Task: estimate the HSE06 result for Pb2TiO(AsO4)2 (C2/c).
Answer: theoretical band gap 3.73 eV

Task: estimate the r2SCAN result for Mg3Ag6In (P21/m).
Answer: density 7.65 g/cm³, energy above competing phases 15 meV/atom, cohesive energy 2.62 eV/atom and states at Fermi level 0.24 per eV per atom

Task: estimate the r2SCAN result for AlAu₂Zr₃ (Fd-3m).
Answer: phonon-limited resistivity at 300 K along the best direction in r2SCAN 201.14 μΩ cm

Task: estimate the r2SCAN+U result for CoMgF₆ (R-3).
Answer: free path beyond which half of the heat is carried at 300 K by the Boltzmann equation in r2SCAN+U 34.7 nm and share of the heat-carrying phonons' scattering that is by four-phonon collisions at 300 K by the Boltzmann equation in r2SCAN+U 11.2 %

Q: What does r2SCAN give for WHgO₄ (P2/c)?
A: The magnetic moment is 0.00 μB/atom.

Q: What does r2SCAN+rVV10 give for Ga₅As₃Te₃ (Pmm2) (remark: without scattering by electrons)?
A: The lattice thermal conductivity along a at 300 K by the Boltzmann equation in r2SCAN is 10.52 W/(m K), the lattice thermal conductivity along b at 300 K by the Boltzmann equation in r2SCAN is 4.52 W/(m K), the lattice thermal conductivity along c at 300 K by the Boltzmann equation in r2SCAN is 5.08 W/(m K), the mean lattice thermal conductivity with one isotope of each element at 300 K by the Boltzmann equation in r2SCAN is 6.90 W/(m K) and the lattice thermal conductivity in its best direction at 300 K by the Boltzmann equation in r2SCAN is 10.52 W/(m K).

Q: What does r2SCANh give for Sr2Ta2O7 (Cmcm)?
A: The electronic permittivity is 3.94, the lowest optical vibration at Γ is 5 cm⁻¹ and the highest vibration at Γ, with the longitudinal shift is 894 cm⁻¹.

Q: What does HSE06 give for SrLa2O4 (Fd-3m)?
A: The magnetic moment is 0.00 μB/atom.

Q: What does r2SCAN+U give for O3-CoNaO₂?
A: The shear modulus is 107 GPa and the Young's modulus is 262 GPa.

Q: What does r2SCAN give for Nb₂Si (I4/mcm)?
A: The width of the hyperbolic range of photon energy is 0.00 eV, the chroma C* is 1, the lightness L* is 79, the redness a* is 1, the yellowness b* is 0.0 and the least plasma energy over polarisations is 2.98 eV.

Q: What does r2SCAN give for AlNiDy (P-62m)?
A: The ratio of the second-greatest to the greatest of the three principal plasma energies is 0.57, the share of sunlight that a flat surface absorbs is 41 %, the transmittance of daylight through a film 10 nm thick is 21 %, the plasmonic quality −ε1/ε2 at 633 nm is 0.00, the reflectance at 633 nm is 52 % and the contrast of the reflectance between polarisations at 633 nm is 5 points.

Task: estimate the r2SCAN+rVV10 result for Rh₅Sc (Cmmm).
Answer: width of the hyperbolic range of photon energy 0.00 eV, chroma C* 2, lightness L* 87, redness a* 0.00, yellowness b* 2 and least plasma energy over polarisations 3.78 eV

Task: estimate the r2SCAN result for NbPSe (Immm).
Answer: width of the hyperbolic range of photon energy 0.00 eV, chroma C* 4, lightness L* 74, redness a* -1, yellowness b* -4 and least plasma energy over polarisations 2.21 eV

Q: What does r2SCAN give for the (114) surface of MgBeSn2P4 (I-4) (remark: may be polar)?
A: The surface energy is 0.91 J/m2.

Q: What does r2SCAN give for Ga₂Fe₆C (P4/mmm)?
A: The ratio of the second-greatest to the greatest of the three principal plasma energies is 1, the share of sunlight that a flat surface absorbs is 46 %, the transmittance of daylight through a film 10 nm thick is 25 %, the plasmonic quality −ε1/ε2 at 633 nm is 0.00, the reflectance at 633 nm is 53 % and the contrast of the reflectance between polarisations at 633 nm is 3 points.

Q: What does r2SCAN give for a SnNd₂Te(101) slab (I4₁/amd)?
A: The surface energy is 0.74 J/m2.